Calculated properties

ScCdSe$_{2}$ [R$\bar{3}$m, no. 166]
functional: HSE06
bulk modulus: 46 GPa

ScInCO [R-3m]
functional: PBEsol
volume: 13.7 Å³ per atom

R-Nb2O5 [C2/m], -2% uniaxial strain along [010]
functional: r2SCAN
lattice constant a: 13.04 Å
lattice constant b: 3.746 Å
lattice constant c: 3.989 Å
density: 4.531 g/cm³
mean distance to the nearest neighbour: 1.848 Å
shortest distance from Nb to its first shell of neighbours: 1.775 Å
measured: unstrained Nb2O5 (phase not stated): density 4.47 g/cm³ (given as specific gravity)

Be$_{3}$Fe [P4/mmm, no. 123], [110] axis strained uniaxially by -0.8%
functional: PBEsol
remark: not the ground state
lattice constant a: 3.168 Å
lattice constant c: 3.268 Å
density: 4.195 g/cm³
mean distance to the nearest neighbour: 2.233 Å
shortest distance from Fe to its first shell of neighbours: 2.233 Å
longest distance from Fe to its first shell of neighbours: 2.276 Å

GaHg$_{2}$AgTe$_{4}$ [I$\bar{4}$2m, no. 121]
functional: PBEsol
elastic constant C44: 22.32 GPa
highest zone-centre vibration of the computed cell: 191.8 cm⁻¹
Poisson's ratio (Hill average): 0.343
longitudinal speed of sound in a polycrystal: 3.071 km/s
transverse speed of sound in a polycrystal: 1.500 km/s
elastic Debye temperature: 157.8 K

Bi$_{3}$Sr$_{6}$IBr$_{2}$ [C2/m, no. 12], biaxially strained by +3% in the (001) plane
functional: r2SCAN
lowest optical phonon at the zone centre (negative if imaginary): 10.89 cm⁻¹

MoRbSO$_{6}$ [P312, no. 149]
functional: PBEsol
remark: doubtful
shear modulus (Hill average): 26.64 GPa
Young's modulus (Hill average): 70.58 GPa
elastic constant C11: 200.3 GPa
elastic constant C12: 124.7 GPa
elastic constant C13: 17.31 GPa
elastic constant C33: 56.33 GPa

SnMgAgNaS$_{4}$ [I$\bar{4}$, no. 82]
functional: PBEsol
elastic constant C33: 68.16 GPa
elastic constant C44: 15.89 GPa
Poisson's ratio (Hill average): 0.377